With ωB97M-V/SMD//B3LYP-D4 with 12 explicit outer waters, we obtain for [Mn(NH3)5(H2O)]²⁺ + NH3 ⇌ [Mn(NH3)6]²⁺ + H2O in water (remark: this method missed its lab check; the method's mean absolute error on like measurements is 1.8 log units) a lg K for complex formation at 25 °C of 2.3 and a standard Gibbs free energy change for the reaction at 25 °C of -13.2 kJ mol⁻¹.